Dy5BS4 (001) surface (I4/m) by RPBE (remark: on (001), next to B and Dy) -> barrier to splitting adsorbed N2 in RPBE 0.28 eV, barrier to splitting gaseous N2 in RPBE 0.48 eV, energy of N2's fragments side by side in RPBE -3.20 eV
Co-Ni-Al compound CoNi6Al (P4/mmm), (112) facet by RPBE (remark: on (112), next to Co and Ni) -> barrier to splitting adsorbed N2 in RPBE 2.21 eV, barrier to splitting gaseous N2 in RPBE 1.99 eV, energy of N2's fragments side by side in RPBE 0.97 eV, transition-state energy for splitting N2 in RPBE 1.987 eV
zirconium indium nitride (Zr3InN) (Cmcm), (130) facet by RPBE (remark: on (130), next to In and Zr) -> barrier to splitting adsorbed N2 in RPBE 1.02 eV, transition-state energy for splitting N2 in RPBE -0.476 eV
hafnium titanium nitride (Hf3TiN2) (Pm), (101) facet by RPBE (remark: on the Ti side of (101), next to Hf and Ti) -> barrier to splitting adsorbed N2 in RPBE 0.82 eV, transition-state energy for splitting N2 in RPBE -1.068 eV, energy of N2's fragments side by side in RPBE -3.80 eV
lanthanum iridium chloride (La4Ir2Cl) (R-3m), (0001) facet by RPBE (remark: on (0001), next to Ir and La) -> barrier to splitting adsorbed N2 in RPBE 1.40 eV, barrier to splitting gaseous N2 in RPBE 1.21 eV, energy of N2's fragments side by side in RPBE -0.64 eV, transition-state energy for splitting N2 in RPBE 1.212 eV
scandium copper silicide (ScCu2Si2) (I4/mmm), (103) facet by RPBE (remark: on (103), next to Sc and Si) -> barrier to splitting adsorbed N2 in RPBE 1.61 eV, barrier to splitting gaseous N2 in RPBE 1.47 eV, transition-state energy for splitting N2 in RPBE 1.472 eV
titanium niobium carbide (TiNb2C) (C2/m), (001) facet by RPBE (remark: on the Ti side of (001), nearest to Ti) -> barrier to splitting adsorbed N2 in RPBE 0.57 eV, transition-state energy for splitting N2 in RPBE -2.89 eV, energy of N2's fragments side by side in RPBE -4.86 eV
La-Pt-Cu compound La3Pt2Cu (Pnma), (101) facet by RPBE (remark: on (101), next to La) -> barrier to splitting adsorbed N2 in RPBE 0.93 eV
Ru-Ir compound Ru5Ir (P-62m), (0001) facet by RPBE (remark: on the Ru side of (0001), next to Ru) -> barrier to splitting adsorbed N2 in RPBE 1.71 eV, barrier to splitting gaseous N2 in RPBE 1.30 eV, energy of N2's fragments side by side in RPBE -1.34 eV, transition-state energy for splitting N2 in RPBE 1.304 eV
gadolinium cobalt nickel boride (GdCo2Ni2B) (Cmm2), (001) facet by RPBE (remark: on the GdNi2 side of (001), next to Gd and Ni) -> barrier to splitting adsorbed N2 in RPBE 2.01 eV, barrier to splitting gaseous N2 in RPBE 1.45 eV, transition-state energy for splitting N2 in RPBE 1.448 eV
W-Ru compound WRu3 (P-6m2), (0001) facet by RPBE (remark: on the second side of (0001), next to Ru) -> barrier to splitting adsorbed N2 in RPBE 1.80 eV, barrier to splitting gaseous N2 in RPBE 1.48 eV, energy of N2's fragments side by side in RPBE 0.57 eV, transition-state energy for splitting N2 in RPBE 1.481 eV
V-Zn compound V3Zn (Pm-3n), (211) facet by RPBE (remark: on (211), next to V) -> barrier to splitting adsorbed N2 in RPBE 0.65 eV, energy of N2's fragments side by side in RPBE -4.51 eV
La-Fe-Al compound La6Fe9Al5 (I4/mcm), (001) facet by RPBE (remark: on (001), next to La) -> barrier to splitting adsorbed N2 in RPBE 1.13 eV
PrRu2B (Pnma), (101) surface by RPBE (remark: on (101), next to Pr and Ru) -> barrier to splitting adsorbed N2 in RPBE 1.50 eV, energy of N2's fragments side by side in RPBE -1.64 eV, transition-state energy for splitting N2 in RPBE -0.205 eV
CaMnC (P42/nnm), (100) surface by RPBE (remark: on the second side of (100), next to Ca and Mn) -> barrier to splitting adsorbed N2 in RPBE 1.35 eV, transition-state energy for splitting N2 in RPBE -0.403 eV, energy of N2's fragments side by side in RPBE -3.73 eV
Sr-Eu-Zn compound SrEu2Zn (P4/mmm), (001) facet by RPBE (remark: on the Sr side of (001), next to Eu and Sr) -> barrier to splitting adsorbed N2 in RPBE 1.11 eV, transition-state energy for splitting N2 in RPBE -0.802 eV
Sc-Co-Al compound ScCoAl (Amm2), (100) facet by RPBE (remark: on the Sc side of (100), next to Al and Sc) -> barrier to splitting adsorbed N2 in RPBE 1.32 eV
Mn6Co5Ga (Cmmm), (001) surface by RPBE (remark: on the Mn side of (001), next to Co and Mn) -> barrier to splitting adsorbed N2 in RPBE 0.88 eV, transition-state energy for splitting N2 in RPBE 0.70 eV, energy of N2's fragments side by side in RPBE -2.35 eV
strontium nickel silicide (SrNi2Si) (Pmmn), (001) facet by RPBE (remark: on (001), next to Ni, Si and Sr) -> barrier to splitting adsorbed N2 in RPBE 2.50 eV, barrier to splitting gaseous N2 in RPBE 2.18 eV, energy of N2's fragments side by side in RPBE 0.84 eV, transition-state energy for splitting N2 in RPBE 2.182 eV
Mn-Fe-Co compound Mn3FeCo4 (P4/mmm), (001) facet by RPBE (remark: on the Mn side of (001), next to Co and Mn) -> barrier to splitting adsorbed N2 in RPBE 0.87 eV, barrier to splitting gaseous N2 in RPBE 0.67 eV, energy of N2's fragments side by side in RPBE -2.14 eV, transition-state energy for splitting N2 in RPBE 0.673 eV
W-Mo compound WMo (Cmmm), (010) facet by RPBE (remark: on (010), next to Mo and W) -> barrier to splitting adsorbed N2 in RPBE 0.45 eV, energy of N2's fragments side by side in RPBE -2.54 eV
Dy2SeS (01-12) surface (R3m) by RPBE (remark: on the Dy side of (01−12), next to Dy) -> barrier to splitting adsorbed N2 in RPBE 1.66 eV, barrier to splitting gaseous N2 in RPBE 0.39 eV, energy of N2's fragments side by side in RPBE -2.88 eV, transition-state energy for splitting N2 in RPBE 0.393 eV
niobium silicide (NbSi) (Cmcm), (111) facet by RPBE (remark: on (111), next to Nb and Si) -> barrier to splitting adsorbed N2 in RPBE 2.41 eV, barrier to splitting gaseous N2 in RPBE 2.13 eV, energy of N2's fragments side by side in RPBE 0.14 eV, transition-state energy for splitting N2 in RPBE 2.126 eV